First-principles data

With HSE06, we obtain for a complex of a missing gallium atom and hydrogen at an interstitial site in InGaZnO4 [P2/m, monoclinic] (with its cations ordered, net spin 0 μB at charge 0 and 1 μB at charge -1, in a metastable form at charge 0) (remark: one charge is never the lowest (negative U); a lower electronic state was found; one charge would lose its carrier to a band; such energies were too low in their lab check) a vertical luminescence energy for conduction-band electron capture, initial defect charge 0 of 2.42 eV and an E_opt (vertical), hole photoionization to the valence band from charge 0 of 0.60 eV.